Computed values

optB86b-vdW on r2SCAN geometries predicts that the point defect Os_{N} in TaN (tantalum nitride) (space group P-6m2, hexagonal) (chemical potentials bounded by the elemental phases or spontaneous vacancy formation, competing compounds not considered) (remark: not checked against measurements; may not be converged with the cell's size) has a solution energy (Ta-rich, Os from bulk Os) of 9.28 eV and a solution energy (N-rich, Os from bulk Os) of 11.95 eV. r2SCAN+rVV10 gives one HF molecule in SiOₓ glass (x = 1.75, simulated as Si40O70) (deepest energy well in a single cell, centered 2.54 Å from the closest atom of the undisturbed matrix, with a closest contact of 1.63 Å between H and O) (remark: not checked against measurements; the glass is a bond-switching model) a solution energy (from the free gas, negative if bound) of -0.56 eV and a zero-point correction to the solution energy of 0.08 eV. optB86b-vdW on r2SCAN geometries gives the point defect Nb_{Al} in ScAl (space group Pm-3m, cubic) (remark: not checked against measurements) a solution energy (against bulk Nb and bulk Al) of 0.35 eV. PBEsol on r2SCAN geometries gives the point defect Nb_{Ti} in Ti5Si3 (pentatitanium trisilicide) (space group P63/mcm, hexagonal) (most favorable crystallographically distinct site, rich conditions limited only by the pure elements or spontaneous vacancies, no other intermetallics or compounds included) (remark: not checked against measurements) a solution energy (Ti-rich, Nb from bulk Nb) of 0.24 eV and a solution energy (Si-rich, Nb from bulk Nb) of -1.10 eV. RPBE on r2SCAN geometries predicts that a single interstitial Re atom in a-Ti38B25N37 (atom relaxed after insertion at the largest voids, unweighted mean over sites) (remark: not checked against measurements; a learned potential made the glass) has a solution energy (against bulk Re) of 1.07 eV. r²SCAN gives a single interstitial Mo atom in a-GeSe (charge state q = +5, electron chemical potential at midgap, average over the cells' most stable sites) (remark: not checked against measurements; a learned potential made the glass) a solution energy (against bulk Mo) of 2.60 eV and a solution energy (against a free Mo atom) of -3.02 eV. r2SCAN+rVV10 on rescaled r2SCAN geometries gives Br at a vacancy trap site in Pt (platinum) (space group Fm-3m, cubic) (relative to the vacancy-free host, Br adjacent to 12 Pt, HBr as Br source and H2 as by-product) (remark: not checked against measurements; run without spin, though r2SCAN would give the crystal moments) a solution energy (without zero-point energy) of 3.25 eV and a solution energy (with zero-point energy from r2SCAN) of 3.25 eV. PBEsol on r2SCAN geometries gives the point defect Ti_{Ta} in Ta2C (tantalum hemicarbide) (space group P-3m1, trigonal) (chemical potentials bounded by the elemental phases or spontaneous vacancy formation, competing compounds not considered) (remark: not checked against measurements) a solution energy (Ta-rich, Ti from bulk Ti) of -0.10 eV and a solution energy (C-rich, Ti from bulk Ti) of -1.10 eV. r²SCAN predicts that the point defect Sn_{W} in WN (tungsten mononitride) (space group Pm-3m, cubic) (remark: not checked against measurements) has a solution energy (against bulk Sn and bulk W) of 4.16 eV. PBEsol on r2SCAN geometries predicts that the point defect Sn_{i} in W2C (ditungsten carbide) (space group P-31m, trigonal) (remark: not checked against measurements; a lower, disordered structure isn't counted) has a solution energy (against bulk Sn) of 8.01 eV.